Task: estimate the N12 result for the (11-20) surface of SrCu2Se2 (P-3m1, trigonal) (t_film = 6.2 Å).
Answer: ionization potential 3.50 eV

Task: estimate the HSE06 result for the (11-20) surface of Sc2O (P-3m1, trigonal) (t_film = 6.4 Å).
Answer: theoretical band gap 0.00 eV